Computed values

Calculations on a free-standing (001) slab of polar orthorhombic (Pca21) HfO2 with 6 cation layers (polar axis along c, under +1.5% biaxial strain, 1 OH⁻ adsorbed on the positive surface and 1 H⁺ on the negative surface per 27 Å² cell) with HSE06 on r2SCAN+rVV10 geometries (remark: not checked against measurements; rough, as the bare film leaves this phase) yield an energy change from the bare film (per pair of charges put on the faces, taking up H2O, negative if favorable) of -0.466 eV.
Calculations on a free-standing (111) slab of polar orthorhombic (Pca21) ZrO2 with 5 cation layers (polar axis: c, adsorbed H2O: 6 per face, cell area: 46 Å²) with LDA on r2SCAN+rVV10 geometries (remark: the same calculation in r2SCAN+rVV10 missed its lab check; includes the effect of the field from its faces' net charge) yield an energy change from the bare film (per H2O taken up, negative if favorable) of -1.336 eV.
Calculations on a free-standing (001) slab of polar orthorhombic (Pca21) Hf0.5Zr0.5O2 with 6 cation layers (polar axis along c, alternating Hf and Zr planes, 2 H2O adsorbed on each surface and 1 H⁺ transferred from the positive to the negative surface per 26 Å² cell) with r2SCAN+rVV10 (remark: not checked against measurements; rough, as the bare film leaves this phase) yield an energy change from the bare film (per cell, taking up H2O, negative if favorable) of -6.948 eV.